Computed values

tetragonal (P42/nmc) ZrO2 with La on 3.12% of the cation sites, Al on 3.12% of the cation sites and compensating vacancies on 1.56% of the O sites, stress-free, one quasi-random Zr30LaAlO63 cell by LDA (remark: not checked against measurements) => mean optical permittivity 5.50
HfO₂ in the tetragonal P42/nmc structure with Al replacing 12.5% of the cations, charge-balanced by vacancies on 3.12% of the O sites, epitaxial constraint: polar phase (111), biaxial strain -2%, orientation of lowest energy for this phase, 1 SQS, Hf₂₈Al₄O₆₂ by LDA (remark: not checked against measurements; the tetragonal cell is distorted, and is tetragonal only on average) => mean optical permittivity 4.88
tetragonal (P42/nmc) ZrO2 with La on 12.5% of the cation sites and compensating vacancies on 3.12% of the O sites, clamped to the polar phase's (111) plane at +2% biaxial strain, in its own lowest orientation, one quasi-random Zr28La4O62 cell by PBEsol (remark: not checked against measurements; the tetragonal cell is distorted, and is tetragonal only on average) => mean optical permittivity 5.36
monoclinic (P21/c) HfO2 with Y on 3.12% of the cation sites and Ta on 3.12% of the cation sites, stress-free, one quasi-random Hf30YTaO64 cell by HSE06 (remark: not checked against measurements) => mean optical permittivity 4.28
N-doped m-ZrO₂ (P21/c), 3.12% of anion sites substituted, with 1.56% compensating O vacancies, unstrained Zr₃₂O₆₁N₂ supercell by r²SCAN (remark: not checked against measurements) => mean optical permittivity 4.93
Hf₀.₅Zr₀.₅O₂ in the tetragonal P42/nmc structure with Sc replacing 6.25% of the cations, charge-balanced by vacancies on 1.56% of the O sites, zero pressure, one Hf₁₅Zr₁₅Sc₂O₆₃ SQS by r²SCAN (remark: not checked against measurements) => mean optical permittivity 4.87
tetragonal (P42/nmc) HfO2 with Y on 9.38% of the cation sites and P on 9.38% of the cation sites, stress-free, one quasi-random Hf26Y3P3O64 cell by LDA (remark: not checked against measurements; the tetragonal cell is distorted, and is tetragonal only on average; the cell is held, and may deform if free) => mean optical permittivity 4.88
tetragonal P42/nmc ZrO₂ with Gd and Ta substituting 3.12% and 3.12% of the cations, respectively, zero pressure, one Zr₃₀GdTaO₆₄ SQS by r²SCAN (remark: not checked against measurements) => mean optical permittivity 5.06